First-principles data

| formula | symmetry | system | theory | remark | result |
|---|---|---|---|---|---|
| monoclinic ordered AlP0.6As0.4 | C2 | - | HSE06@PBE | - | calculated energy band gap 2.18 eV |
| monoclinic ordered Sr0.5Ca0.5N2 | C2 | at p = 2 GPa | M11-L | - | calculated energy band gap 0.00 eV |
| HfTiO4 | P-421m | -0.5% biaxial strain in the (001) plane | PBEsol | without LO-TO splitting | highest Γ-point phonon frequency 810 cm⁻¹ |
| Ti2TaCu6 | P6/mmm | - | PET-MAD-S 1.6 (machine-learned potential) | - | compression modulus 138 GPa |
| tetragonal LuScRh2Te2 | P-4m2 | - | PET-OMat-S (machine-learned potential) | without LO-TO splitting | highest Γ-point phonon frequency 229 cm⁻¹ |
| TaV2Ge2 | P4/mbm | +1% uniaxial strain along [100] | LDA | - | calculated energy band gap 0.00 eV |
| cubic Sc2Ti2O7 | Fd-3m | - | HSE06 | - | formation energy per atom -3.42 eV per atom |
| LaAg5Se4 | C2/m | - | HSE06 | - | calculated minimum vertical band gap 0.577 eV |